Within DD-r²SCAN, vanadium replacing Si in 3C-SiC in F-43m, #216 (in its lowest form at each charge) (remark: not checked against measurements) is found to have a minimum principal component of the elastic dipole tensor for q = 0 (positive = expansive) of 4.8 eV, an intermediate eigenvalue of the elastic dipole tensor in charge state 0 (positive for lattice expansion) of 4.8 eV and a P1 in the 0 charge state (elastic dipole principal values ordered P1 ≥ P2 ≥ P3, positive for dilatation of the crystal) of 7.3 eV.

The As-S pair (As_Ga–S_As) in GaAs (in its lowest form at each charge) was studied in DFT-HSE06, where its minimum principal component of the elastic dipole tensor, charge state +1, Fermi level at the valence band maximum (positive for expansion) equals -2.8 eV, its second-largest principal value of the elastic dipole tensor Pij at q = +1 with the Fermi level at the valence band edge (positive sign for expansion) equals -2.8 eV and its maximum eigenvalue of the elastic dipole tensor Pij for q = +1 and EF = E_VBM (positive = expansive) equals 12.5 eV.

Within DD-r²SCAN, La on Al's site next to La on Al's site in α-Al2O3 in R-3c (in its lowest form at each charge) (remark: the supercell may bias an open shell's anisotropy; not checked against measurements) is found to have a minimum principal component of the elastic dipole tensor, charge state -1, Fermi level at the valence band maximum (positive for expansion) of 40.6 eV, a second-largest principal value of the elastic dipole tensor Pij at q = -1 with the Fermi level at the valence band edge (positive sign for expansion) of 77.7 eV and a maximum eigenvalue of the elastic dipole tensor Pij for q = -1 and EF = E_VBM (positive = expansive) of 83.8 eV.

Within DFT-r2SCAN, Al on Hf's site next to Si on Hf's site in monoclinic HfO2 in P21/c (in its lowest form at each charge) (remark: not checked against measurements) is found to have a minimum principal component of the elastic dipole tensor, charge state -1, Fermi level at the valence band maximum (positive for expansion) of -20.1 eV, a second-largest principal value of the elastic dipole tensor Pij at q = -1 with the Fermi level at the valence band edge (positive sign for expansion) of -6.9 eV and a maximum eigenvalue of the elastic dipole tensor Pij for q = -1 and EF = E_VBM (positive = expansive) of 5.3 eV.

The C-Ge pair (C_O–Ge_Si) in alpha-quartz SiO2 (in its lowest form at each charge) was studied in DFT-HSE06 (remark: not checked against measurements), where its minimum principal component of the elastic dipole tensor, charge state -2, Fermi level at the valence band maximum (positive for expansion) equals -2.8 eV, its second-largest principal value of the elastic dipole tensor Pij at q = -2 with the Fermi level at the valence band edge (positive sign for expansion) equals 1.7 eV and its maximum eigenvalue of the elastic dipole tensor Pij for q = -2 and EF = E_VBM (positive = expansive) equals 6.0 eV.

The B-B pair (B_Si–B_Si) in sinoite (Si2N2O) (in its lowest form at each charge) was studied in DFT-r2SCAN (remark: the pair may not be bound; not checked against measurements), where its minimum principal component of the elastic dipole tensor, charge state -2, Fermi level at the valence band maximum (positive for expansion) equals -11.9 eV, its second-largest principal value of the elastic dipole tensor Pij at q = -2 with the Fermi level at the valence band edge (positive sign for expansion) equals -9.9 eV and its maximum eigenvalue of the elastic dipole tensor Pij for q = -2 and EF = E_VBM (positive = expansive) equals -8.4 eV.

The Al-Se pair (Al_Si–Se_Si) in Si (in its lowest form at each charge) was studied in DFT-r2SCAN, where its minimum principal component of the elastic dipole tensor, charge state +1, Fermi level at the valence band maximum (positive for expansion) equals 4.8 eV, its second-largest principal value of the elastic dipole tensor Pij at q = +1 with the Fermi level at the valence band edge (positive sign for expansion) equals 6.3 eV and its maximum eigenvalue of the elastic dipole tensor Pij for q = +1 and EF = E_VBM (positive = expansive) equals 6.3 eV.

The Ca-Si pair (Ca_Ga–Si_Ga) in monoclinic Ga2O3 (in its lowest form at each charge) was studied in DFT-HSE06 (remark: not checked against measurements), where its minimum principal component of the elastic dipole tensor for q = 0 (positive = expansive) equals 4.9 eV, its intermediate eigenvalue of the elastic dipole tensor in charge state 0 (positive for lattice expansion) equals 9.1 eV and its P1 in the 0 charge state (elastic dipole principal values ordered P1 ≥ P2 ≥ P3, positive for dilatation of the crystal) equals 11.6 eV.

Within DFT-HSE06, the Si-Ti pair (Si_Hf–Ti_Hf) in zircon-type HfSiO4 (in its lowest form at each charge) (remark: the supercell may bias an open shell's anisotropy; not checked against measurements) is found to have a minimum principal component of the elastic dipole tensor, charge state +1, Fermi level at the valence band maximum (positive for expansion) of -29.0 eV, a second-largest principal value of the elastic dipole tensor Pij at q = +1 with the Fermi level at the valence band edge (positive sign for expansion) of -25.5 eV and a maximum eigenvalue of the elastic dipole tensor Pij for q = +1 and EF = E_VBM (positive = expansive) of -9.9 eV.